Calculated properties

Crystal	Case	Method	Remark	Result
gaseous SbBr3	name: antimony tribromide	G0W0@ωB97X-D3(BJ)//ωB97X-D3(BJ)	not checked against measurements	binding energy of occupied level 2, counted from the highest, with levels of like energy grouped 10.7 eV; binding energy of occupied level 3, counted from the highest, with levels of like energy grouped 11.4 eV; binding energy of occupied level 4, counted from the highest, with levels of like energy grouped 12.4 eV; binding energy of occupied level 5, counted from the highest, with levels of like energy grouped 13.2 eV; binding energy of occupied level 6, counted from the highest, with levels of like energy grouped 18.1 eV; binding energy of occupied level 7, counted from the highest, with levels of like energy grouped 24.1 eV
gaseous InHCl2	name: dichlorohydridoindium	G0W0@ωB97X-D3(BJ)//ωB97X-D3(BJ)	not checked against measurements	binding energy of occupied level 2, counted from the highest, with levels of like energy grouped 11.7 eV; binding energy of occupied level 3, counted from the highest, with levels of like energy grouped 12.1 eV; binding energy of occupied level 4, counted from the highest, with levels of like energy grouped 12.7 eV; binding energy of occupied level 5, counted from the highest, with levels of like energy grouped 12.8 eV; binding energy of occupied level 6, counted from the highest, with levels of like energy grouped 15.4 eV; binding energy of occupied level 7, counted from the highest, with levels of like energy grouped 24.0 eV
gaseous MgCp2	name: bis(cyclopentadienyl)magnesium	G0W0@ωB97X-D3(BJ)//ωB97X-D3(BJ)	not checked against measurements	binding energy of occupied level 2, counted from the highest, with levels of like energy grouped 9.1 eV; binding energy of occupied level 3, counted from the highest, with levels of like energy grouped 12.9 eV; binding energy of occupied level 4, counted from the highest, with levels of like energy grouped 13.0 eV; binding energy of occupied level 5, counted from the highest, with levels of like energy grouped 13.6 eV; binding energy of occupied level 6, counted from the highest, with levels of like energy grouped 13.7 eV; binding energy of occupied level 7, counted from the highest, with levels of like energy grouped 17.3 eV
gaseous MgCp(SH)	name: (cyclopentadienyl)(sulfanyl)magnesium	G0W0@ωB97X-D3(BJ)//ωB97X-D3(BJ)	not checked against measurements	binding energy of occupied level 2, counted from the highest, with levels of like energy grouped 9.2 eV; binding energy of occupied level 3, counted from the highest, with levels of like energy grouped 9.4 eV; binding energy of occupied level 4, counted from the highest, with levels of like energy grouped 10.2 eV; binding energy of occupied level 5, counted from the highest, with levels of like energy grouped 13.2 eV; binding energy of occupied level 6, counted from the highest, with levels of like energy grouped 13.4 eV; binding energy of occupied level 7, counted from the highest, with levels of like energy grouped 13.9 eV
gaseous MgF2	name: magnesium difluoride	G0W0@ωB97X-D3(BJ)//ωB97X-D3(BJ)	not checked against measurements	binding energy of occupied level 2, counted from the highest, with levels of like energy grouped 14.3 eV; binding energy of occupied level 3, counted from the highest, with levels of like energy grouped 14.9 eV; binding energy of occupied level 4, counted from the highest, with levels of like energy grouped 34.8 eV
gaseous SnH3(NiPr2)	name: (diisopropylamido)trihydridotin	G0W0@ωB97X-D3(BJ)//ωB97X-D3(BJ)	not checked against measurements	binding energy of occupied level 2, counted from the highest, with levels of like energy grouped 10.9 eV; binding energy of occupied level 3, counted from the highest, with levels of like energy grouped 11.3 eV; binding energy of occupied level 4, counted from the highest, with levels of like energy grouped 11.6 eV; binding energy of occupied level 5, counted from the highest, with levels of like energy grouped 11.8 eV; binding energy of occupied level 6, counted from the highest, with levels of like energy grouped 12.0 eV; binding energy of occupied level 7, counted from the highest, with levels of like energy grouped 12.6 eV
gaseous AlH2(CF3)	name: dihydrido(trifluoromethyl)aluminium	G0W0@ωB97X-D3(BJ)//ωB97X-D3(BJ)	not checked against measurements	binding energy of occupied level 2, counted from the highest, with levels of like energy grouped 12.3 eV; binding energy of occupied level 3, counted from the highest, with levels of like energy grouped 14.9 eV; binding energy of occupied level 4, counted from the highest, with levels of like energy grouped 15.1 eV; binding energy of occupied level 5, counted from the highest, with levels of like energy grouped 15.5 eV; binding energy of occupied level 6, counted from the highest, with levels of like energy grouped 16.5 eV; binding energy of occupied level 7, counted from the highest, with levels of like energy grouped 19.2 eV
gaseous SnH2(CO)	name: carbonyldihydridotin	G0W0@ωB97X-D3(BJ)//ωB97X-D3(BJ)	not checked against measurements	binding energy of occupied level 2, counted from the highest, with levels of like energy grouped 10.7 eV; binding energy of occupied level 3, counted from the highest, with levels of like energy grouped 13.6 eV; binding energy of occupied level 4, counted from the highest, with levels of like energy grouped 17.2 eV; binding energy of occupied level 5, counted from the highest, with levels of like energy grouped 17.6 eV; binding energy of occupied level 6, counted from the highest, with levels of like energy grouped 20.4 eV; binding energy of occupied level 7, counted from the highest, with levels of like energy grouped 36.6 eV
gaseous Zn(allyl)Me	name: (allyl)(methyl)zinc	G0W0@ωB97X-D3(BJ)//ωB97X-D3(BJ)	not checked against measurements	binding energy of occupied level 2, counted from the highest, with levels of like energy grouped 10.4 eV; binding energy of occupied level 3, counted from the highest, with levels of like energy grouped 12.0 eV; binding energy of occupied level 4, counted from the highest, with levels of like energy grouped 12.2 eV; binding energy of occupied level 5, counted from the highest, with levels of like energy grouped 13.0 eV; binding energy of occupied level 6, counted from the highest, with levels of like energy grouped 13.5 eV; binding energy of occupied level 7, counted from the highest, with levels of like energy grouped 13.6 eV
gaseous Te(vinyl)Cl	name: chloro(vinyl)tellurium	G0W0@ωB97X-D3(BJ)//ωB97X-D3(BJ)	not checked against measurements	binding energy of occupied level 2, counted from the highest, with levels of like energy grouped 11.0 eV; binding energy of occupied level 3, counted from the highest, with levels of like energy grouped 11.1 eV; binding energy of occupied level 4, counted from the highest, with levels of like energy grouped 12.3 eV; binding energy of occupied level 5, counted from the highest, with levels of like energy grouped 12.4 eV; binding energy of occupied level 6, counted from the highest, with levels of like energy grouped 13.0 eV; binding energy of occupied level 7, counted from the highest, with levels of like energy grouped 14.9 eV
gaseous Te(SiMe3)2	name: bis(trimethylsilyl)tellurium	G0W0@ωB97X-D3(BJ)//ωB97X-D3(BJ)	not checked against measurements	binding energy of occupied level 2, counted from the highest, with levels of like energy grouped 9.1 eV; binding energy of occupied level 3, counted from the highest, with levels of like energy grouped 9.6 eV; binding energy of occupied level 4, counted from the highest, with levels of like energy grouped 11.1 eV; binding energy of occupied level 5, counted from the highest, with levels of like energy grouped 11.2 eV; binding energy of occupied level 6, counted from the highest, with levels of like energy grouped 13.6 eV; binding energy of occupied level 7, counted from the highest, with levels of like energy grouped 13.9 eV
gaseous AlBr3(py)	name: tribromo(pyridine)aluminium	G0W0@ωB97X-D3(BJ)//ωB97X-D3(BJ)	not checked against measurements	binding energy of occupied level 2, counted from the highest, with levels of like energy grouped 10.2 eV; binding energy of occupied level 3, counted from the highest, with levels of like energy grouped 10.6 eV; binding energy of occupied level 4, counted from the highest, with levels of like energy grouped 11.1 eV; binding energy of occupied level 5, counted from the highest, with levels of like energy grouped 11.6 eV; binding energy of occupied level 6, counted from the highest, with levels of like energy grouped 11.8 eV; binding energy of occupied level 7, counted from the highest, with levels of like energy grouped 12.3 eV